According to DFT (PBEsol), Hf2 O8 Ti1 Zr1 [P-42m] has a lowest ω_opt(Γ) (< 0 if imaginary) of 102.1 cm⁻¹, an average ε∞ of 5.649, a zero-frequency electronic refractive index (directional average) of 2.377 and a birefringence Δn (ne − no) of 0.001.

According to DFT (PBEsol), Rh4LiGaGe2 [P4/mmm] (on the lattice of Co4LiGaGe2) has a calculated E_gap of 0.0 eV.

At the hybrid DFT (HSE06) level, Ca1 Cu2 Te2 [P-3m1] shows an electron effective mass of 0.38 mₑ.

According to rVV10, C₃H₅NTe₂ [P-1] (4 GPa) has an electron effective mass of 0.90 mₑ.

At the hybrid DFT (HSE06) level, tetragonal Pt₂Si (+1% uniaxial deformation along [110]) shows a density of states within about 0.2 eV of the Fermi energy of 0.211 states/eV per atom, a Fermi velocity averaged over the Fermi surface of 12.26 10⁵ m/s, a ΔE vs. the undeformed cell of 1.839 meV atom⁻¹ and a uniaxial tensile stress (negative in compression) of 3.865 GPa.

At the DFT (r2SCAN) level, Al3 O7 Sb1 [R3m] (in the unit cell of Al₃PO₇) shows a θD from elastic constants of 519.5 K.

At the DFT (PBEsol) level, Bi4 Ge3 [P-43m] (2 GPa) shows a density of states within about 0.2 eV of the Fermi energy of 0.189 states/eV per atom.

At the DFT (r2SCAN) level, Ti3Co13 [P-6m2] (remark: doubtful) shows a density of states within about 0.4 eV of the Fermi energy of 0.747 states/eV per atom, a degree of spin polarisation around EF of -71.99 % and a highest spin moment of any atom of 1.926 Bohr magnetons.

At the PET-MAD-S 1.6 (machine-learned potential) level, As4 Si3 [P-43m] (-4.5% uniaxial deformation along [111]) shows a mean atomic volume of 21 Å³/atom.

According to hybrid DFT (HSE06), Fe2 Nb1 S9 Sr3 [P-3m1] has a density of states within about 0.4 eV of the Fermi energy of 0.252 states/eV per atom, a degree of spin polarisation around EF of -11.96 % and a highest spin moment of any atom of 3.638 Bohr magnetons.

At the PET-OMat-S (machine-learned potential) level, Na3PSe4 [Pmn21] shows a mean atomic volume of 31 Å³/atom.

According to WC, Bi1 O3 V1 [R3c] has a density of states within about 0.2 eV of the Fermi energy of 0.651 states/eV per atom, a degree of spin polarisation around EF of 100 % and a highest spin moment of any atom of 1.745 Bohr magnetons.

At the DFT (PBEsol) level, Co2 Ni5 Sn1 [I4/mmm] (5 GPa) shows a mean atomic volume of 11 Å³/atom.

According to PET-OMat-S (machine-learned potential), Ag2 Al5 Co2 Pt1 [C2/m] has a formation energy of -0.4 eV atom⁻¹.

At the DFT (PBEsol) level, rock salt MgS [Fm-3m] shows a total energy with respect to the P3m1 structure of -76.42 meV atom⁻¹.

According to DFT (r2SCAN), O12 Sc6 W1 [R-3] (1.5 GPa) (remark: doubtful) has an electron effective mass of 4.62 mₑ.

At the r²SCAN+D3(BJ) level, C₃H₆N₈ [P-1] (+2% biaxial strain in (001), no Poisson relaxation) shows a ΔE vs. the undeformed cell of 1.020 meV atom⁻¹ and a mean in-plane stress (negative in compression) of 0.904 GPa.

According to DFT (PBEsol), In1 N8 Sc6 Y1 [C2/m] (biaxially strained by +3% in the (001) plane) has a hole effective mass mh* harmonically averaged over directions of 0.380 mₑ, a ΔE vs. the undeformed cell of 25.09 meV atom⁻¹ and a mean in-plane stress (negative in compression) of 10.87 GPa.

At the hybrid DFT (HSE06) level, thortveitite-type In₂Si₂O₇ (+1.6% uniaxial deformation along [001]) shows a calculated minimum vertical band gap of 4.800 eV, a ΔE vs. the undeformed cell of 1.416 meV atom⁻¹ and a uniaxial tensile stress (negative in compression) of 2.546 GPa.

According to hybrid DFT (HSE06), Cs2 Hg1 Na2 Sb2 [R-3m] has a formation energy of -0.4 eV atom⁻¹.

At the DFT (r2SCAN) level, K5AgO2Se [P4/mmm] (-1% uniaxial strain along [001]) (remark: doubtful) shows a hole effective mass mh* harmonically averaged over directions of 2.194 mₑ.

At the DFT (PBEsol) level, Cu2 Sc3 Zn1 [P4/mmm] shows a lowest ω_opt(Γ) (< 0 if imaginary) of 104.0 cm⁻¹.

At the DFT (r2SCAN) level, Au5 In1 [P2/m] shows a B0 of 137 GPa.

At the DFT (PBEsol) level, Mo1 O8 W1 Zr1 [Cm] (12 GPa) shows a ρ_calc of 6.448 g/cm^3, a ⟨dNN⟩ of 1.795 angstrom, a shortest Zr nearest-neighbour distance of 2.020 angstrom, a maximum first-shell Zr–neighbour separation r_max of 2.073 angstrom and a volume change of -29.33 %.

At the PBEsol+SOC level, Ir1 Mn5 [P4/mmm] (remark: doubtful) shows a density of states within about 0.2 eV of the Fermi energy of 1.260 states/eV per atom, a highest spin moment of any atom of 2.577 Bohr magnetons and a max. abs. orbital moment on a single atom of 0.036 Bohr magnetons.

At the DFT (PBEsol) level, C3 Ge5 Si7 Sn1 [R3m] shows a density of states within about 0.4 eV of the Fermi energy of 0.135 states/eV per atom, a G_Hill of 56.06 GPa, a Hill-averaged Young's modulus of 140.6 GPa, an elastic constant C11 of 158.4 GPa, an elastic constant C12 of 59.00 GPa and an elastic constant C13 of 48.12 GPa.

According to DFT (r2SCAN), Ga2Al3P5 [R3m] has an electron effective mass of 0.35 mₑ.

According to HSE06+D3(BJ), S4 Se2 V1 W2 [P3m1] (FM spin arrangement) has a highest spin moment of any atom of 1.227 Bohr magnetons.

At the hybrid DFT (HSE06) level, H2 Pb1 Sr3 [Cmcm] (in the unit cell of Ca₃PbH₂) shows a calculated minimum vertical band gap of 0.582 eV, a G_Hill of 25.45 GPa, a Hill-averaged Young's modulus of 66.59 GPa, a Poisson's ratio (Voigt–Reuss–Hill average) of 0.308, a polycrystalline longitudinal sound velocity of 3.971 km/s and a transverse sound velocity vt of the polycrystalline aggregate of 2.091 km/s.

According to hybrid DFT (HSE06), Cd1 Cu2 Se4 Ti1 [Amm2] (remark: doubtful: it includes the strain energy of another functional's geometry) has an energy relative to the I-42m ordering of 79.42 meV atom⁻¹.

According to DFT (r2SCAN), Ca2 Cl1 N1 [R-3m] has a lowest ω_opt(Γ) (< 0 if imaginary) of 134.3 cm⁻¹.

At the DFT (LDA) level, C1 S2 [Cmce] (+4.5% biaxial strain in (010), no Poisson relaxation) (remark: doubtful: it relaxed to a cell whose proportions differ from the given one's by over 8%) shows a mean in-plane stress (negative in compression) of 0.833 GPa.